compound  space group  case  method  frequency of the lowest Γ-point optical mode (negative values denote imaginary frequencies) [cm-1]
AlSc2Y2N5  No. 166  -  MACE-MPA-0+D3(BJ) (machine-learned potential)  92.75
BaCaPd4Bi4  I4/mmm  -  PET-OMAD-S (machine-learned potential)  -41.81
Al2GaAsSb2  No. 44  P = 4.5 GPa  PBEsol  51.08
AlBNAs  No. 187  P = 3 GPa  PBE+D3(BJ)  -120.0
PtNiAl2  P4/mmm  +1.12% shear strain between [010] and [001]  optB88-vdW  90.14
Al2W3Ti3C4  No. 164  -  PBE  56.47
YAu2P2  I4/mmm  -  PBE  -47.75
TiTaSi2  No. 65  -  PET-MAD-S 1.6 (machine-learned potential)  -83.35